{"compound": "wurtzite GaN", "space_group": "P63mc", "system": "Na on Ga's site, charge +1, spin 3/2, about C3v symmetry, nucleus: Ga with 4 N at 1.92 to 1.96 Å, 1.96 Å from the atom with the most spin, mean of 3 alike", "method": "PBEsol on HSE06 geometries", "remark": "the isotropic part lacks core polarization", "isotropic hyperfine parameter a(⁶⁹Ga) [MHz]": -24.5, "⁶⁹Ga anisotropic hyperfine parameter b (A∥ = a + 2b) [MHz]": 0.90}
{"compound": "ZB gallium arsenide", "system": "(H_i + Va_Ga) complex, charge -1, spin 1/2, about Cs symmetry, nucleus: Ga with 4 As at 2.43 to 2.48 Å, 2.43 Å from the atom with the most spin, mean of 2 alike", "method": "HSE06", "remark": "probably depends on the cell's size; rough, as it's sensitive to the k-mesh; the isotropic part lacks core polarization", "isotropic hyperfine parameter a(⁶⁹Ga) [MHz]": -34.6, "⁶⁹Ga anisotropic hyperfine parameter b (A∥ = a + 2b) [MHz]": 2.05}
{"compound": "beta-gallium(III) oxide", "space_group": "C2/m", "system": "Ni_Ga defect, charge 0, spin 1/2, on the Ga site with 6 O at a mean 2.00 Å, about C1 symmetry, nucleus: Ga with 4 O at 1.81 to 1.87 Å, 3.37 Å from the atom with the most spin", "method": "r²SCAN on HSE06 geometries", "remark": "the isotropic part lacks core polarization; in a test radical the isotropic part was over 25% off the all-electron value", "isotropic hyperfine parameter a(⁶⁹Ga) [MHz]": 13.0, "⁶⁹Ga anisotropic hyperfine parameter b (A∥ = a + 2b) [MHz]": 2.15}
{"compound": "monoclinic IGZO", "space_group": "P2/m", "system": "(Va_Zn + Mg_Zn) complex, Ga and Zn ordered in rows, charge -1, spin 1/2, about C1 symmetry, nucleus: Ga with 5 O at 1.87 to 2.15 Å, 1.89 Å from the atom with the most spin", "method": "r²SCAN on HSE06 geometries", "remark": "this charge is never the stable one; the isotropic part lacks core polarization; in a test radical the isotropic part was over 25% off the all-electron value", "isotropic hyperfine parameter a(⁶⁹Ga) [MHz]": -97.2, "⁶⁹Ga anisotropic hyperfine parameter b (A∥ = a + 2b) [MHz]": -1.16}